Formula & Case & Theory & Remark & Mean length of the stretching bonds [Å] & Cartesian force constant between the bond's two atoms (along the bond) [eV/Å²] & Share of the named motion in the band [%] \\
\hline
alpha-cristobalite SiO$_{2}$ (101) surface carrying 4.9 × 10¹⁴ single silanols/cm² & band of the symmetric N-C stretch of CH3 bonded to N (3 modes per cell) at the reacting site after the step Hf-O-H* + Zr(NMe2)4 → Hf-O-Zr(NMe2)3* + HNMe2 (earlier: HfCl4 binds at O-H and loses Cl as HCl, then H2O replaces the grafted group's Cl with OH, releasing HCl (three times)), simulation cell of 1.6 nm² & r2SCAN+rVV10 & the product may have lower forms & 1.453 & 19.8 & 80 \\